DFT results

AgCuAl2Te4 in I-4 by r2SCAN+rVV10 shifted to the HSE06 gap -> computed onset above band gap 0.12 eV, onset of direct absorption at 10 per μm 2.90 eV, direct absorption at 589 nm 0.00 per μm, efficiency of an ideal solar cell 0.5 μm thick by direct absorption 16.9 %